Simulation summary

[DFT (PBEsol)] Ru4Zn2GaGe (P4/mmm): mean atomic volume = 13.2 A^3/atom